Calculated properties

PBE predicts that a neutral Ti vacancy (site 1 of 2) in WTi2VO8 (Cmm2) (24-atom cell) has a mean outward displacement of first-shell atoms from the defect site of 0.133 angstrom and a largest atomic shift in the host crystal of 0.332 angstrom. PET-MAD-S 1.6 (machine-learned potential) predicts that triclinic In<sub>6</sub>AlGaP<sub>8</sub> (P1) has a K<sub>0</sub> of 68 GPa. PBE predicts that monoclinic In<sub>2</sub>GaAl<sub>2</sub>P<sub>5</sub> (Cm) has a calculated widest DOS gap near the Fermi level E<sub>F</sub> of 1.547 eV and a calculated ε(lowest unoccupied) − ε(highest occupied) of 1.547 eV. PBEsol gives orthorhombic Ag<sub>2</sub>GeS<sub>3</sub>(100) (Cmc2<sub>1</sub>) (17.5 Å film) an IP of 5.6 eV. PBEsol gives cubic magnesium fluoride(001) (Pa-3) (7.5 Å film) an IP of 8.2 eV. HSE03 predicts that a two-dimensional crystal of InGaTe<sub>2</sub> has an EA of 3.7 eV. PBE+D3(BJ) gives a two-dimensional crystal of trigonal ZrSSe (P-3m1) (2 layers) an EA of 5.2 eV. HSE06@PBE predicts that cubic ZrPtGe (F-43m) has a calculated E<sub>gap</sub> of 1.4 eV. r²SCAN+D3(BJ) gives a two-dimensional crystal of CdI2-type magnesium iodide (4 layers) an IP of 6.7 eV. In experiments on bulk Al2O3 (θ, C2/m), the band gap is 7.4 eV. HSE06@PBE gives theta-alumina(100) (11.6 Å film) a calculated E<sub>gap</sub> of 6.1 eV. WC predicts that lonsdaleite silicon(0001) (12.7 Å film, hydrogen-capped) has an IP of 4.5 eV. SCAN gives H<sub>i</sub><sup>0</sup> in hexagonal zirconium nitride (P6<sub>3</sub>/mmc) (36-atom cell, Zr-rich) (remark: doubtful: it includes the strain energy of another functional's geometry) a formation energy of 0.5 eV. PBEsol predicts that tetragonal HfCo<sub>2</sub>Si (P4/mmm) has a calculated E<sub>gap</sub> of 0.0 eV. PBE gives Fe6As2P (P-6) a magnetization M of 1.0 μB/atom. r2SCAN predicts that Sr substituting for Cs in CsCd4As3 (P4/mmm) (1 in 4) has a lattice parameter along the a axis of 4.539 angstrom, a length of lattice vector c of 10.56 angstrom, an average of the 20 shortest interatomic distances from the doping site of 4.101 angstrom and an atomic volume change ΔΩ/Ω<sub>0</sub> of -3.596 %. PBEsol gives rhombohedral InSc<sub>3</sub>O<sub>6</sub> (R3) an E<sub>form</sub> of -3.1 eV per atom. PBEsol+D3(BJ) gives rhombohedral lutetium oxyfluoride (R-3m) an E<sub>form</sub> of -4.0 eV per atom. LDA predicts that Bi substituting for Si in MoGeSi (I4mm) (1 in 9) has an electronic density of states near the Fermi level (within about 0.4 eV) of 0.220 states/eV per atom. Stillinger-Weber (force field) predicts that a sheet of WMo2S4TeSe has a mixing energy relative to isostructural WMo<sub>2</sub>S<sub>4</sub>Se<sub>2</sub> and WMo<sub>2</sub>S<sub>4</sub>Te<sub>2</sub> sheets of 36.96 meV atom⁻¹. PBEsol predicts that Vac<sub>Th</sub><sup>0</sup> in tetragonal Th<sub>2</sub>N<sub>2</sub>Se (I4/mmm) (25-atom cell, from the pure elements) has a formation energy of 12.1 eV. r²SCAN+rVV10 gives Cl<sub>S</sub> (site 3 of 3) in trigonal Hf<sub>3</sub>Zr<sub>2</sub>S<sub>3</sub>Se<sub>7</sub> (P3m1) (1 in 9) (remark: doubtful) a total spin moment m<sub>s</sub> of the cell of 0.466 Bohr magnetons and a max. atomic spin moment m<sub>s</sub> of 0.064 Bohr magnetons. PBEsol gives trigonal HfTa<sub>2</sub>O<sub>6</sub>(11-20) (P-3m1) (3.6 Å film) a vacuum work function of 3.4 eV. PBE predicts that tetragonal Y<sub>2</sub>TiAlN<sub>4</sub> (P-42m) has an electronic density of states near the Fermi level (within about 0.4 eV) of 0.314 states/eV per atom. In the lab, SiO2 (amorphous) shows an ionisation energy of 9.4 eV. HSE06@PBE predicts that rutile-type silica(100) (6.3 Å film) has an IP of 10.1 eV.